{"compound": "CaGa2Se4", "space_group": "I422, #97", "system": "calcium-on-gallium antisite defect", "method": "r2SCAN+rVV10 with HSE06 band edges", "remark": "further charges may be stable", "ZPL energy for electron capture by the 0 charge state [eV]": 1.37, "Franck–Condon relaxation energy on electron trapping by the 0 charge state [eV]": 0.48, "mean phonon energy ħω for electron capture at q = 0 [meV]": 19, "lower-bound estimate of the Huang–Rhys parameter S for electron trapping in charge state 0": 25.8, "classical barrier for nonradiative electron capture in the 0 charge state [eV]": 0.41, "vertical emission energy for radiative electron capture by the 0 state [eV]": 0.89}